Simulation summary

HSE06 gives LaBiSc2O6 (R3) a calculated lowest direct bandgap of 4.315 eV.
HSE06 gives LaNiAs (lanthanum nickel arsenide) (I4_1md) (remark: without LO-TO splitting) a highest phonon wavenumber at q = 0 (without LO–TO splitting) of 243 cm⁻¹.
PET-OMAD-S (machine-learned potential) gives Ti3TaAl4 intermetallic (C2/m) (remark: without LO-TO splitting) a highest phonon wavenumber at q = 0 (without LO–TO splitting) of 333 cm⁻¹.
MACE-MPA-0 (machine-learned potential) gives InNiSe2 (indium nickel selenide) (P-6m2) a highest phonon frequency at q = 0 for the cell used in the calculation of 201.3 cm⁻¹.
LDA predicts that TiRuAl2 (P-6m2) has a V/N of 14.6 Å3/atom.
PET-OMAD-S (machine-learned potential) predicts that CdZn5S5Se (P3m1) has an E_f of -0.75 eV atom⁻¹.
PBEsol gives LaScNi2Sn2 intermetallic (P-3m1) a softest optical mode frequency at q = 0 (negative if unstable) of 91.48 cm⁻¹, a phonon-limited in-plane resistivity ρab at 300 K of 28.24 uOhm cm, a phonon-limited electrical resistivity ρc at 300 K of 33.41 uOhm cm, an electron-phonon coupling constant λ of 0.302 and an electronic mean free path at T = 300 K of 6.840 nm.
DD-RSH-CAM predicts that LiAg3I4 (lithium silver iodide) (I-42m) has a calculated bandgap energy of 4.12 eV.
r²SCAN predicts that Ta5NbC3 (tantalum niobium carbide) (P3m1) has a N(E) within ~0.2 eV of EF of 0.239 states/eV per atom.
PBEsol gives antiperovskite Cr3GaN (Pm-3m) (remark: without LO-TO splitting) a highest phonon wavenumber at q = 0 (without LO–TO splitting) of 685 cm⁻¹.
HSE06 gives Ba2ZnAsP (Ima2) a theoretical density of 4.985 g/cm³, a mean distance to the closest neighbouring atom of 2.819 Å, a lattice parameter a of 6.495 Å, a b-axis lattice constant of 13.33 Å, a c-axis lattice parameter of 6.864 Å and an average bond length from As to its 2 closest atoms of 2.598 Å.
r²SCAN predicts that Hf2NiGa (P4/mmm) has a N(E) within ~0.2 eV of EF of 0.805 states/eV per atom, a Fermi velocity averaged over the Fermi surface of 3.296 10⁵ m/s, an unscreened plasma energy averaged over polarisation directions of 4.496 eV, an in-plane Drude plasma frequency of 4.385 eV, a Drude plasma frequency for light polarized along c of 4.711 eV and a direction-averaged ρλ of 10.56 10⁻¹⁶ Ω m².
mBJ predicts that MgCd2ZnTe4 (magnesium cadmium zinc telluride) (Pmm2) has a calculated lowest direct bandgap of 2.197 eV.
SOGGA predicts that WN (tungsten nitride) (P-62m) (in the unit cell of TaN) has a N(E) within ~0.2 eV of EF of 0.926 states/eV per atom.
PBEsol predicts that Hf2ZnN (R-3m) (-1.2% biaxial strain in the (0001) plane) has a N(E) within ~0.2 eV of EF of 0.445 states/eV per atom, a strain-induced change in total energy of 4.160 meV atom⁻¹ and a half-trace of the in-plane stress tensor (compression negative) of -3.455 GPa.
MACE-MPA-0 (machine-learned potential) predicts that BaMnO2 (barium manganese oxide) (Cmcm) (remark: doubtful: it relaxed to a cell whose proportions differ from the given one's by over 8%) has a V/N of 18.0 Å3/atom.
rev-vdW-DF2 gives CaAuC2 (Amm2) a N(E) within ~0.2 eV of EF of 0.275 states/eV per atom and a Fermi velocity averaged over the Fermi surface of 4.852 10⁵ m/s.
PBEsol predicts that VW2C2N (Amm2) has an E_f of -0.52 eV atom⁻¹.
PBEsol gives MgV2S6 (C2/m) (-1.5% biaxial strain in the (001) plane) (remark: doubtful) a total (electronic + ionic) dielectric constant of 18.0.
PET-MAD-S 1.6+D3(BJ) (machine-learned potential) predicts that KBaHgSb (F-43m) has a Hill shear modulus of 12.42 GPa, a Hill-averaged Young's modulus of 31.72 GPa, a single-crystal elastic constant C11 of 36.56 GPa, a single-crystal elastic constant C12 of 17.32 GPa, a single-crystal elastic constant C44 of 14.73 GPa and a Poisson's ratio from the Hill-averaged bulk and shear moduli of 0.277.
r²SCAN gives Ir3WO8 (iridium tungsten oxide) (Immm) (remark: doubtful: the cell and its end members may not have kept one structure) an alloy formation enthalpy from the P42/mnm parent compounds IrO2 and WO2 of -41.50 meV atom⁻¹.
LDA predicts that ordered Sc0.5In0.5N (R3m) has a calculated lowest direct bandgap of 0.983 eV.
r²SCAN predicts that NbCo2Ti intermetallic (Fm-3m) has a N(E) within ~0.2 eV of EF of 0.830 states/eV per atom, a Fermi velocity averaged over the Fermi surface of 2.679 10⁵ m/s, a spin polarization P close to the Fermi level of 72.80 % and a max. atomic spin moment ms of 1.524 Bohr magnetons.
LDA predicts that KSnF3 (P21/m) has an E_f of -2.62 eV atom⁻¹.
HSE06 gives SrCoSi (strontium cobalt silicide) (P4/nmm) an E_f of -0.30 eV atom⁻¹.
PBEsol predicts that MnFe2Ni intermetallic (I4/mmm) (biaxially strained by +2% in the (001) plane) (remark: doubtful) has a N(E) within ~0.2 eV of EF of 1.030 states/eV per atom, a Fermi velocity averaged over the Fermi surface of 2.345 10⁵ m/s, a spin polarization P close to the Fermi level of -35.08 %, a max. atomic spin moment ms of 2.274 Bohr magnetons, a strain-induced change in total energy of 9.235 meV atom⁻¹ and a half-trace of the in-plane stress tensor (compression negative) of 6.522 GPa.
PET-OMat-S (machine-learned potential) gives C2Si3 (Cm) a V/N of 11.9 Å3/atom.
PET-MAD-S 1.6 (machine-learned potential) predicts that GaAl6P6As (R3m) has a V/N of 20.8 Å3/atom.
PBEsol gives ordered Mg0.5Cd0.5Se (I-42d) a highest phonon frequency at q = 0 for the cell used in the calculation of 287.0 cm⁻¹.
LDA gives Pb2Sn2TeS2Se (Cm) (remark: doubtful: it includes the strain energy of another functional's geometry) an E_f of -0.44 eV atom⁻¹.
HSE12 predicts that BaCaNiSbO6 (F-43m) has a calculated bandgap energy of 0.00 eV.
PET-OMat-S (machine-learned potential) predicts that PNO (I2_12_12_1) (+1.6% strain applied along the [100] axis) has a V/N of 13.2 Å3/atom.